DFT results

Q: What does rev-vdW-DF2 give for the reaction SiH3* → SiH2* + H* on Ni/Si-terminated NiSi(111)?
A: The Si-H distance in the transition state (breaking bond) is 2.18 Å, the magnitude of the transition state's imaginary frequency (rigid slab) is 684 cm-1, the net Bader charge on the adsorbate in the transition state is 0.05 e and the zero-point correction to the forward barrier is -0.06 eV.

Q: What does rev-vdW-DF2 give for SiHF2* → SiF2* + H* on Mo(111)?
A: The Si-H distance in the transition state (breaking bond) is 1.82 Å, the magnitude of the transition state's imaginary frequency (rigid slab) is 531 cm-1, the net Bader charge on the adsorbate in the transition state is -0.93 e and the zero-point correction to the forward barrier is -0.06 eV.

Task: estimate the rev-vdW-DF2 result for dissociation of adsorbed SiH3Br into SiH2Br* and H* on Si-terminated NbSi2(10-12) (remark: it probably has a faster way to split).
Answer: Si-H distance in the transition state (breaking bond) 1.89 Å, magnitude of the transition state's imaginary frequency (rigid slab) 263 cm-1 and net Bader charge on the adsorbate in the transition state -0.64 e

Task: estimate the rev-vdW-DF2 result for H–Si bond scission of SiH* to H* + Si* over the Si termination of tetragonal MoSi2(112) (remark: the saddle is mainly another motion than the bond's breaking).
Answer: Si-H distance in the transition state (breaking bond) 1.57 Å, magnitude of the transition state's imaginary frequency (rigid slab) 547 cm-1, net Bader charge on the adsorbate in the transition state -0.14 e and zero-point correction to the forward barrier -0.05 eV

Task: estimate the rev-vdW-DF2 result for the reaction SiHCl3* → SiCl3* + H* on Si-terminated C49-TiSi2(021) (axes a < c < b).
Answer: Si-H distance in the transition state (breaking bond) 1.56 Å, magnitude of the transition state's imaginary frequency (rigid slab) 125 cm-1, net Bader charge on the adsorbate in the transition state -0.20 e and zero-point correction to the forward barrier -0.04 eV

Q: What does rev-vdW-DF2 give for SiH2* → SiH* + H* on Ru(10-11)?
A: The Si-H distance in the transition state (breaking bond) is 2.37 Å, the magnitude of the transition state's imaginary frequency (rigid slab) is 288 cm-1, the net Bader charge on the adsorbate in the transition state is 0.35 e and the zero-point correction to the forward barrier is -0.05 eV.

Task: estimate the rev-vdW-DF2 result for SiHI2(ads) → SiI2(ads) + H(ads) on CoSi2(110) with mixed Co/Si termination.
Answer: Si-H distance in the transition state (breaking bond) 2.14 Å, magnitude of the transition state's imaginary frequency (rigid slab) 513 cm-1, net Bader charge on the adsorbate in the transition state -0.05 e and zero-point correction to the forward barrier -0.06 eV